r²SCAN run on CsCl-type PdCu, Lu replacing Pd, 1 in 16 finished: mean density of states in a window of roughly ±0.4 eV centred on EF = 0.412 states/eV per atom
N12-SX run on (010)-oriented AgZnGaSe3 surface (Cm), 10.0 Å film finished: computed minimum direct band gap = 2.312 eV
GGA-PBEsol run on HgZn3S3Se (Cm) finished: a-axis length = 6.745 Å, unit cell dimension b = 3.895 Å, unit cell dimension c = 13.22 Å, density = 5.551 g/cm³, mean nearest-neighbour (NN) spacing = 2.365 Å, mean nearest-neighbour (NN) distance of selenium for a coordination number of 4 = 2.558 Å
r²SCANh run on AgCoF4 (Cmmm), Sn substituting for Co, 1 in 4 (remark: not the ground state; doubtful) finished: computed widest band gap in the vicinity of the Fermi level = 0.809 eV
PBEsol+DMFT run on Ti4CrCN4 (R3m), neutral C monovacancy, 40-atom cell finished: largest persistent d-electron local moment in the paramagnet = 2.421 μ_B, instantaneous d-shell moment (maximum over sites) = 2.766 μ_B
HSE run on rutile titanium dioxide (P4_2/mnm), Y replacing Ti, 1 in 8 (remark: doubtful: a missing or small moment may come from starting with too little spin, or none) finished: computed widest band gap in the vicinity of the Fermi level = 3.431 eV, computed electronic gap between occupied and empty levels = 0.000 eV [experimental value: undoped TiO2 (rutile, P42/mnm): band gap 3.03 eV]
GGA-PBEsol run on Pt5NiGe4 (Amm2), neutral Pt vacancy (site 1 of 3), 30-atom cell, from the pure elements finished: ΔEf = 1.01 eV
r²SCAN run on MnRu2RhGa2 (C2/m) (remark: not the ground state) finished: net spin moment = 0.55 μB per atom
GGA-PBEsol run on Mg8La, thin (110)-oriented layer, about 14 Å thick ({100} on the underlying cubic axes), with In for the outermost Mg finished: mean density of states in a window of roughly ±0.2 eV centred on EF = 0.600 states/eV per atom
GGA-PBEsol run on SrGd2O4 (Fd-3m), neutral Gd-on-Sr antisite defect, 28-atom cell (remark: doubtful) finished: total spin moment ms of the cell = 62.33 μ_B, largest single-site spin moment (m_max) = 6.828 μ_B
r²SCAN run on Hg2MgBe2Se3Te2 (Cm) finished: directionally averaged hole effective mass (harmonic mean) = 0.463 m0, 50th-percentile optical transition energy = 4.834 eV, energy relative to the composition-weighted average of Hg2Be3Se3Te2 and Hg2Mg3Se3Te2 in their Cm forms = 38.12 meV per atom
HSE run on Sc3ZnO (Pm-3m) finished: computed energy band gap = 0.00 eV